{"formula": "Cu2Se2SnTe2Zn", "sg": "No. 42", "case": "Zn_Cu^0, 32-atom supercell", "xc": "DFT-PBEsol", "density of states within about 0.4 eV of the Fermi level [states/eV per atom]": 0.205}
{"formula": "rhombohedral BiFeO3", "sg": "No. 161", "case": "Au_Bi, on 1 of 8 sublattice sites", "xc": "BEEF-vdW", "net spin moment of the cell [μB]": 0.002, "largest spin moment on one atom [μB]": 3.718}
{"formula": "Al7AsGaP7", "sg": "No. 8", "xc": "DFT-PBEsol", "calculated widest gap near the Fermi level [eV]": 1.351, "calculated gap between filled and empty levels [eV]": 1.351}
{"formula": "CHfRuW", "sg": "No. 187", "xc": "OFR2", "density of states within about 0.4 eV of the Fermi level [states/eV per atom]": 0.534}
{"formula": "CaGe2P2", "sg": "No. 166", "case": "two-dimensional crystal, 1 layer thick", "xc": "DFT-r2SCAN", "ionization potential [eV]": 4.92}
{"formula": "CdSe4Sn3", "sg": "No. 166", "case": "Cu_i^0, 32-atom supercell", "xc": "DFT-r2SCAN", "largest shift of a host atom [Å]": 0.316}
{"formula": "BaPSb2", "sg": "No. 12", "xc": "DFT-PBEsol", "formation energy [eV per atom]": -0.52}
{"formula": "C3Hf2Zr", "sg": "No. 12", "case": "V_Zr^0, 24-atom supercell", "xc": "r²SCAN-L", "density of states within about 0.4 eV of the Fermi level [states/eV per atom]": 0.336}
{"formula": "Ag2MgSiTe4", "sg": "No. 121", "case": "(100)-oriented surface, film thickness 15.7 Å", "xc": "PET-OMAD-S (machine-learned potential)", "surface energy [J/m²]": 0.41}
{"formula": "tetragonal P2Zn3", "case": "W_Zn (site 1 of 3), on 1 of 24 sublattice sites", "xc": "r²SCAN+D3(BJ)-ATM+SOC", "substitution energy [eV]": 2.56}
{"formula": "AgGa4Y2Zn3", "sg": "No. 115", "case": "Cd_Zn (4-fold site), on 1 of 12 sublattice sites", "xc": "r²SCAN+D3(BJ)", "density of states within about 0.4 eV of the Fermi level [states/eV per atom]": 0.318}
{"formula": "Br3InMg", "sg": "No. 62", "case": "(010)-oriented surface, film thickness 3.9 Å", "xc": "DFT-r2SCAN", "electron affinity [eV]": 2.48}
{"formula": "InAlS2", "sg": "C2/m", "case": "(110) surface, 10.1 Å film", "xc": "DFT-HSE06", "calculated band gap [eV]": 0.84}
{"formula": "AgAl3", "sg": "P4/nmm", "case": "(110) surface, 6.1 Å film", "xc": "optB86b-vdW", "work function [eV]": 4.56}
{"formula": "GaO4Ta", "sg": "No. 12", "case": "(110)-oriented surface, film thickness 10.8 Å", "xc": "SCAN", "ionization potential [eV]": 7.32}
{"formula": "SrBiAs", "sg": "Cmcm", "case": "(001) surface, 8.7 Å film", "xc": "DFT-r2SCAN", "mean distance to the nearest neighbour [Å]": 2.866, "distance between the film's outermost nuclei [Å]": 6.701, "shortest distance between two atoms [Å]": 2.428}